Simulation summary

Q: What does DFT (r2SCAN) give for rhombohedral LaPd$_4$Zn$_2$Al (space group #166)?
A: The imaginary part of the interband dielectric function at 0.5 eV is 79, the imaginary part of the interband dielectric function at 0.75 eV is 66, the imaginary part of the interband dielectric function at 1 eV is 42, the imaginary part of the interband dielectric function at 1.25 eV is 28, the imaginary part of the interband dielectric function at 1.5 eV is 21 and the imaginary part of the interband dielectric function at 2 eV is 9.3.

Q: What does DFT (r2SCAN) give for hexagonal Sr$_2$Mg$_6$Au$_3$ (space group #189)?
A: The imaginary part of the interband dielectric function at 0.5 eV is 103, the imaginary part of the interband dielectric function at 0.75 eV is 48, the imaginary part of the interband dielectric function at 1 eV is 46, the imaginary part of the interband dielectric function at 1.25 eV is 26, the imaginary part of the interband dielectric function at 1.5 eV is 17 and the imaginary part of the interband dielectric function at 2 eV is 7.7.